DFT results

As2Se2S in C2/m by Boltzmann equation in r2SCAN+rVV10 -> wave-like tunneling fraction of the lattice thermal conductivity at 300 K from the Boltzmann transport equation with r2SCAN 15.74 %, r2SCAN Boltzmann-transport lattice thermal conductivity anisotropy (highest/lowest direction) at 300 K 5.14, lowest directional κL at 300 K (r2SCAN, phonon BTE) 0.54 W m-1 K-1, mean phonon Γ/ω at 300 K (r2SCAN BTE) 6.11 %, mean κ_lat at T = 300 K obtained by solving the phonon Boltzmann equation with r2SCAN force constants 1.38 W m-1 K-1
Ba4SbAsO in I4mm by Boltzmann equation in r2SCAN+rVV10 -> wave-like tunneling fraction of the lattice thermal conductivity at 300 K from the Boltzmann transport equation with r2SCAN 16.21 %, r2SCAN Boltzmann-transport lattice thermal conductivity anisotropy (highest/lowest direction) at 300 K 1.46, lowest directional κL at 300 K (r2SCAN, phonon BTE) 0.63 W m-1 K-1, mean phonon Γ/ω at 300 K (r2SCAN BTE) 6.09 %, average κ_lat (r2SCAN+vdW, 300 K) 0.825 W m-1 K-1
Cu4TiTe4 in I-42m by Boltzmann equation in r2SCAN+rVV10 -> wave-like tunneling fraction of the lattice thermal conductivity at 300 K from the Boltzmann transport equation with r2SCAN 1.82 %, r2SCAN Boltzmann-transport lattice thermal conductivity anisotropy (highest/lowest direction) at 300 K 1.22, lowest directional κL at 300 K (r2SCAN, phonon BTE) 4.07 W m-1 K-1, average frequency-normalised phonon broadening at 300 K from r2SCAN including dispersion interactions 1.8 %, mean κ_lat at T = 300 K obtained by solving the phonon Boltzmann equation with r2SCAN force constants 4.65 W m-1 K-1
SrSi6N8 in Imm2 by Boltzmann equation in r2SCAN -> wave-like tunneling fraction of the lattice thermal conductivity at 300 K from the Boltzmann transport equation with r2SCAN 2.64 %, r2SCAN Boltzmann-transport lattice thermal conductivity anisotropy (highest/lowest direction) at 300 K 1.49, lowest directional κL at 300 K (r2SCAN, phonon BTE) 11.54 W m-1 K-1, mean phonon Γ/ω at 300 K (r2SCAN BTE) 0.88 %, directionally averaged lattice contribution to the thermal conductivity at 300 K (DFT, r2SCAN) 14.0 W m-1 K-1
Tl2CdSnTe4 in I-42m by Boltzmann equation in r2SCAN+rVV10 -> wave-like tunneling fraction of the lattice thermal conductivity at 300 K from the Boltzmann transport equation with r2SCAN 19.27 %, r2SCAN Boltzmann-transport lattice thermal conductivity anisotropy (highest/lowest direction) at 300 K 2.33, lowest directional κL at 300 K (r2SCAN, phonon BTE) 0.25 W m-1 K-1, mean phonon Γ/ω at 300 K (r2SCAN BTE) 6.76 %, mean κ_lat at T = 300 K obtained by solving the phonon Boltzmann equation with r2SCAN force constants 0.37 W m-1 K-1
BaSr2O3 in P-3m1 by Boltzmann equation in r2SCAN -> wave-like tunneling fraction of the lattice thermal conductivity at 300 K from the Boltzmann transport equation with r2SCAN 6.23 %, r2SCAN Boltzmann-transport lattice thermal conductivity anisotropy (highest/lowest direction) at 300 K 1.02, minimum over directions of the r2SCAN lattice thermal conductivity (LTC) at 300 K 4.15 W m-1 K-1, mean phonon Γ/ω at 300 K (r2SCAN BTE) 3.80 %, mean κ_lat at T = 300 K obtained by solving the phonon Boltzmann equation with r2SCAN force constants 4.21 W m-1 K-1
InCr(BO3)2 in R-3 by Boltzmann equation in r2SCAN -> wave-like tunneling fraction of the lattice thermal conductivity at 300 K from the Boltzmann transport equation with r2SCAN 1.17 %, mean phonon Γ/ω at 300 K (r2SCAN BTE) 0.72 %
YSc2N3 in P-3m1 by Boltzmann equation in r2SCAN -> wave-like tunneling fraction of the lattice thermal conductivity at 300 K from the Boltzmann transport equation with r2SCAN 2.64 %, r2SCAN Boltzmann-transport lattice thermal conductivity anisotropy (highest/lowest direction) at 300 K 1.11, lowest directional κL at 300 K (r2SCAN, phonon BTE) 14.85 W m-1 K-1, mean phonon Γ/ω at 300 K (r2SCAN BTE) 1.70 %, mean κ_lat at T = 300 K obtained by solving the phonon Boltzmann equation with r2SCAN force constants 15.89 W m-1 K-1
Y2Te3 in Fddd by Boltzmann equation in r2SCAN -> wave-like tunneling fraction of the lattice thermal conductivity at 300 K from the Boltzmann transport equation with r2SCAN 6.47 %, lattice thermal conductivity anisotropy κ_max/κ_min at 300 K (r2SCAN) 1.1, minimum over directions of the r2SCAN lattice thermal conductivity (LTC) at 300 K 2.54 W m-1 K-1, mean phonon Γ/ω (r2SCAN, 300 K) 1.1 %, mean κ_lat at T = 300 K obtained by solving the phonon Boltzmann equation with r2SCAN force constants 2.64 W m-1 K-1
Na2Se2O7 in P-1 by Boltzmann equation in r2SCAN -> wave-like tunneling fraction of the lattice thermal conductivity at 300 K from the Boltzmann transport equation with r2SCAN 36.29 %, r2SCAN Boltzmann-transport lattice thermal conductivity anisotropy (highest/lowest direction) at 300 K 1.49, lowest directional κL at 300 K (r2SCAN, phonon BTE) 0.78 W m-1 K-1, mean phonon Γ/ω at 300 K (r2SCAN BTE) 6.77 %, directionally averaged lattice contribution to the thermal conductivity at 300 K (DFT, r2SCAN) 0.984 W m-1 K-1
ScAl3N4 in Amm2 by Boltzmann equation in r2SCAN -> wave-like tunneling fraction of the lattice thermal conductivity at 300 K from the Boltzmann transport equation with r2SCAN 0.00 %, r2SCAN Boltzmann-transport lattice thermal conductivity anisotropy (highest/lowest direction) at 300 K 1.67, lowest directional κL at 300 K (r2SCAN, phonon BTE) 70.18 W m-1 K-1, mean phonon Γ/ω at 300 K (r2SCAN BTE) 0.30 %, mean κ_lat at T = 300 K obtained by solving the phonon Boltzmann equation with r2SCAN force constants 86.50 W m-1 K-1, direction-averaged κL (r2SCAN, 300 K, 20 nm grains) 19.4 W m-1 K-1
CrSI in Pmmn by Boltzmann equation in r2SCAN+rVV10 -> wave-like tunneling fraction of the lattice thermal conductivity at 300 K from the Boltzmann transport equation with r2SCAN 0.55 %, average frequency-normalised phonon broadening at 300 K from r2SCAN including dispersion interactions 0.9 %
La3InTe6 in Cmc21 by Boltzmann equation in r2SCAN+rVV10 -> wave-like tunneling fraction of the lattice thermal conductivity at 300 K from the Boltzmann transport equation with r2SCAN 7.65 %, r2SCAN Boltzmann-transport lattice thermal conductivity anisotropy (highest/lowest direction) at 300 K 1.19, lowest directional κL at 300 K (r2SCAN, phonon BTE) 1.36 W m-1 K-1, mean phonon Γ/ω at 300 K (r2SCAN BTE) 1.38 %, mean κ_lat at T = 300 K obtained by solving the phonon Boltzmann equation with r2SCAN force constants 1.50 W m-1 K-1
rutile SnO2 in P42/mnm by Boltzmann equation in r2SCAN+rVV10 -> wave-like tunneling fraction of the lattice thermal conductivity at 300 K from the Boltzmann transport equation with r2SCAN 0.36 %, r2SCAN Boltzmann-transport lattice thermal conductivity anisotropy (highest/lowest direction) at 300 K 1.50, lowest directional κL at 300 K (r2SCAN, phonon BTE) 39.89 W m-1 K-1, mean phonon Γ/ω at 300 K (r2SCAN BTE) 0.66 %, average κ_lat (r2SCAN+vdW, 300 K) 46.56 W m-1 K-1; vs measured: thermal conductivity 0.295 W/(cm K) (ceramic, 314.6 K, 98 wt% SnO2, bulk density 6.62 g/cm3)
Hf2InN in P63/mmc by Boltzmann equation in r2SCAN -> wave-like tunneling fraction of the lattice thermal conductivity at 300 K from the Boltzmann transport equation with r2SCAN 0.55 %, mean phonon Γ/ω at 300 K (r2SCAN BTE) 0.74 %
chalcopyrite BeSiSb2 by Boltzmann equation in r2SCAN+rVV10 -> wave-like tunneling fraction of the lattice thermal conductivity at 300 K from the Boltzmann transport equation with r2SCAN 0.16 %, r2SCAN Boltzmann-transport lattice thermal conductivity anisotropy (highest/lowest direction) at 300 K 1.07, lowest directional κL at 300 K (r2SCAN, phonon BTE) 77.02 W m-1 K-1, mean phonon Γ/ω at 300 K (r2SCAN BTE) 0.15 %, mean κ_lat at T = 300 K obtained by solving the phonon Boltzmann equation with r2SCAN force constants 80.38 W m-1 K-1
LaBiS3 in P21/m by Boltzmann equation in r2SCAN+rVV10 -> wave-like tunneling fraction of the lattice thermal conductivity at 300 K from the Boltzmann transport equation with r2SCAN 11.66 %, lattice thermal conductivity anisotropy κ_max/κ_min at 300 K (dispersion-corrected r2SCAN) 1.97, vdW-corrected r2SCAN phonon thermal conductivity κph in the direction of poorest heat conduction at 300 K 1.39 W m-1 K-1, average frequency-normalised phonon broadening at 300 K from r2SCAN including dispersion interactions 3.5 %, mean κ_lat at T = 300 K obtained by solving the phonon Boltzmann equation with r2SCAN force constants 1.99 W m-1 K-1
half-Heusler TiPtSn by Boltzmann equation in r2SCAN -> wave-like tunneling fraction of the lattice thermal conductivity at 300 K from the Boltzmann transport equation with r2SCAN 0.00 %, r2SCAN Boltzmann-transport lattice thermal conductivity anisotropy (highest/lowest direction) at 300 K 1.00, lowest directional κL at 300 K (r2SCAN, phonon BTE) 18.57 W m-1 K-1, mean phonon Γ/ω (r2SCAN, 300 K) 0.6 %, mean κ_lat at T = 300 K obtained by solving the phonon Boltzmann equation with r2SCAN force constants 18.57 W m-1 K-1
LiScS2 in R-3m by Boltzmann equation in r2SCAN -> wave-like tunneling fraction of the lattice thermal conductivity at 300 K from the Boltzmann transport equation with r2SCAN 3.69 %, r2SCAN Boltzmann-transport lattice thermal conductivity anisotropy (highest/lowest direction) at 300 K 2.81, lowest directional κL at 300 K (r2SCAN, phonon BTE) 2.42 W m-1 K-1, mean phonon Γ/ω at 300 K (r2SCAN BTE) 5.43 %, mean κ_lat at T = 300 K obtained by solving the phonon Boltzmann equation with r2SCAN force constants 5.35 W m-1 K-1
PtSi3P2 in P1 by Boltzmann equation in r2SCAN -> wave-like tunneling fraction of the lattice thermal conductivity at 300 K from the Boltzmann transport equation with r2SCAN 0.20 %, r2SCAN Boltzmann-transport lattice thermal conductivity anisotropy (highest/lowest direction) at 300 K 1.19, lowest directional κL at 300 K (r2SCAN, phonon BTE) 25.43 W m-1 K-1, mean phonon Γ/ω at 300 K (r2SCAN BTE) 0.34 %, mean κ_lat at T = 300 K obtained by solving the phonon Boltzmann equation with r2SCAN force constants 28.26 W m-1 K-1, direction-averaged κL (r2SCAN, 300 K, 20 nm grains) 3.29 W m-1 K-1
CaAs2O6 in P-31m by Boltzmann equation in r2SCAN -> wave-like tunneling fraction of the lattice thermal conductivity at 300 K from the Boltzmann transport equation with r2SCAN 1.91 %, r2SCAN Boltzmann-transport lattice thermal conductivity anisotropy (highest/lowest direction) at 300 K 2.79, lowest directional κL at 300 K (r2SCAN, phonon BTE) 7.81 W m-1 K-1, mean phonon Γ/ω at 300 K (r2SCAN BTE) 0.85 %, directionally averaged lattice contribution to the thermal conductivity at 300 K (DFT, r2SCAN) 17.11 W m-1 K-1
B-phase VO2 by Boltzmann equation in r2SCAN -> wave-like tunneling fraction of the lattice thermal conductivity at 300 K from the Boltzmann transport equation with r2SCAN 6.17 %, mean phonon Γ/ω (r2SCAN, 300 K) 2.2 %
Cu3Mg2SbO6 in R-3c by Boltzmann equation in r2SCAN -> wave-like tunneling fraction of the lattice thermal conductivity at 300 K from the Boltzmann transport equation with r2SCAN 2.88 %, r2SCAN Boltzmann-transport lattice thermal conductivity anisotropy (highest/lowest direction) at 300 K 1.30, lowest directional κL at 300 K (r2SCAN, phonon BTE) 13.67 W m-1 K-1, mean phonon Γ/ω at 300 K (r2SCAN BTE) 1.15 %, mean κ_lat at T = 300 K obtained by solving the phonon Boltzmann equation with r2SCAN force constants 15.03 W m-1 K-1, direction-averaged κL (r2SCAN, 300 K, 20 nm grains) 4.78 W m-1 K-1
Rb3MnO3 in P21/c by Boltzmann equation in r2SCAN -> wave-like tunneling fraction of the lattice thermal conductivity at 300 K from the Boltzmann transport equation with r2SCAN 23.46 %, mean phonon Γ/ω (r2SCAN, 300 K) 4.4 %